WSi (P-6m2) | r2SCAN meta-GGA | shear modulus: 122 GPa | Young's modulus: 311 GPa